| crystal | symmetry | system | theory | remark | calculated VBM–CBM gap [eV] |
|---|---|---|---|---|---|
| Au2V | Cmcm, No. 63 | -4.5% uniaxial strain parallel to [100] | PBEsol | - | 0.00 |
| GaAuY | C2/m, No. 12 | - | HSE12s+SOC | - | 0.00 |
| C6H4ClN3 | P-1 | - | B3PW91 | - | 4.14 |
| Ga4STe5 | C2/m, No. 12 | - | BEEF-vdW | - | 0.00 |
| SnHg2GeSb3P | P1, No. 1 | pressurized to 4 GPa | HSE06 | doubtful | 0.34 |
| TiZrSe2Te2 | P3m1, No. 156 | pressurized to 4.5 GPa | LDA | - | 0.00 |
| Hg2SnSTe2 | C2/m, No. 12 | - | HSE06 | - | 0.00 |
| VHf3C3N | Cm, No. 8 | cell parameters taken from Ti3VC3N | WC | - | 0.00 |